DFT results

formula & case & functional & remark & result \\
\hline
bulk AlAs (F-43m) in which Sn substitutes for 6.25% of the Al (N_Sn = 1.4×10²¹ cm⁻³) & neutral dopants in a periodic supercell, undoped r2SCAN lattice parameters & r2SCAN & not checked against measurements & change from spin-orbit coupling in the Fermi level's depth in the band (undoped host with as many electrons in rigid bands) 0.000 eV \\
2H-stacked WSe2 (P63/mmc) in which titanium substitutes for 4.17% of the tungsten atoms (impurity density 6.7×10²⁰ cm⁻³) & bulk layered phase, periodic dopants (q = 0), cell fixed to the undoped r2SCAN+rVV10 lattice & r²SCAN on r²SCAN+rVV10 geometries & not checked against measurements & change from spin-orbit coupling in the Fermi level's depth in the band (undoped host with as many holes in rigid bands) -0.048 eV \\
bulk GaP (F-43m) in which S substitutes for 6.25% of the P (N_S = 1.5×10²¹ cm⁻³) & neutral dopants in a periodic supercell, undoped r2SCAN lattice parameters & r2SCAN & not checked against measurements & change from spin-orbit coupling in the Fermi level's depth in the band (undoped host with as many electrons in rigid bands) 0.000 eV \\
anatase TiO2 (I41/amd) with a 0.781% Cl fraction on the O sublattice (4.6×10²⁰ cm⁻³) & periodic array of neutral dopants, at the undoped r2SCAN lattice, site symmetry m & r2SCAN & not checked against measurements; another form is close in energy, and other methods may prefer it & change from spin-orbit coupling in the Fermi level's depth in the band (undoped host with as many electrons in rigid bands) 0.000 eV \\
antimony-doped 4H-SiC (P6_3mc) with [Sb_C] = 3.8×10²⁰ cm⁻³ (0.781% of that sublattice) & supercell with periodic neutral dopants, hexagonal site neighbouring 4 Si, lattice constants from r2SCAN for the undoped host, 3m site & r2SCAN & not checked against measurements; another form is close in energy, and other methods may prefer it & change from spin-orbit coupling in the Fermi level's depth in the band (undoped host with as many electrons in rigid bands) 0.000 eV \\
Si3Ge in the P-4m2 structure with 0.694% substitution of Si by Ga (2.5×10²⁰ cm⁻³) & chemically ordered alloy, neutral supercell dopants, site coordinated by 2 Si + 2 Ge, host r2SCAN lattice constants, mm2 site symmetry & r2SCAN & not checked against measurements; another form is close in energy, and other methods may prefer it & change from spin-orbit coupling in the Fermi level's depth in the band (undoped host with as many holes in rigid bands) 0.035 eV \\
bulk AlP (F-43m) in which Cd substitutes for 6.25% of the Al (N_Cd = 1.5×10²¹ cm⁻³) & neutral dopants in a periodic supercell, undoped r2SCAN lattice parameters & r2SCAN & not checked against measurements & change from spin-orbit coupling in the Fermi level's depth in the band (undoped host with as many holes in rigid bands) 0.019 eV \\
Zn2SnO4 (P4122) with 3.12% of the Zn atoms replaced by Mo (7.7×10²⁰ cm⁻³) & neutral dopants in a periodic cell, adjacent to 6 O, pure-host r2SCAN lattice & r2SCAN & not checked against measurements & change from spin-orbit coupling in the Fermi level's depth in the band (undoped host with as many electrons in rigid bands) 0.000 eV \\
InSb (F-43m) with Zn replacing 1.56% of the In atoms (2.3×10²⁰ cm⁻³) & periodic doping with neutral atoms, cell held at the pristine r2SCAN+rVV10 size and shape & r2SCAN & not checked against measurements & change from spin-orbit coupling in the Fermi level's depth in the band (undoped host with as many holes in rigid bands) 0.124 eV \\